Computed values

The (0 0 1) facet of Al$_{12}$Si (aluminum silicide) in Im$\bar{3}$, no. 204 (3.8 Å film) was studied in HISS (remark: doubtful: it includes the strain energy of another functional's geometry), where its E$_{surf}$ equals 0.97 J/m^2.